Simulation summary

A neutral N-on-C antisite defect in NaHCN2 in Pbcm, No. 57 (40-site supercell, all Δμ = 0 relative to the elemental phases) was studied in r2SCAN meta-GGA, where its defect formation energy equals 2.52 eV.
Within PET-OMat-S (machine-learned potential), a neutral Hf-on-Cr antisite defect (site 1 of 3) in HfCrCN in P3m1, No. 156 (48-site supercell, all Δμ = 0 relative to the elemental phases) is found to have a defect formation energy of -2.29 eV.